* Ir5Ta3 (Cmmm), neutral V_Ir center (site 1 of 3), supercell size: 32 atoms, chemical potential limit: Ir-rich: r2SCAN formation energy E_f 2.27 eV
* Ru2Ta3W (P4/mmm), neutral V_Ta center (8-fold site), 24-atom host supercell, chemical potentials taken from the elemental phases: SevenNet-0 (machine-learned potential) formation energy E_f 1.90 eV